Calculated properties

monoclinic ZrO2 (space group P21/c), Cl on O's site next to a vacancy of O, charge -2, spin 1/2, on the O site with 4 Zr at a mean 2.21 Å and the O site with 3 Zr at a mean 2.09 Å, about C1 symmetry, nucleus: Zr with 6 O at 2.08 to 2.28 Å, 3.28 Å from the atom with the most spin by PBEsol on HSE06 geometries (remark: hardly checked against measurements for such a metal; much of the isotropic part may be the PAW potential's error; the isotropic part is numerically unsure by about 3 MHz; the orbital term is left out, and may be large; the isotropic part lacks core polarization) → isotropic ⁹¹Zr hyperfine coupling a -1.93 MHz